First-principles data

Within r2SCAN+rVV10, B2H6 on the GaN(0001) surface with 3/4 ML NH2 and 1/4 ML NH3 on the top Ga atoms (0.95 intact molecules per nm²) (remark: the slab has an unscreened polarization field) is found to have a shortest nonbonded distance from H of the adsorbed species to N of the substrate surface of 2.60 angstrom and a largest change in d(B–H) from the free to the adsorbed molecule of 0.010 angstrom.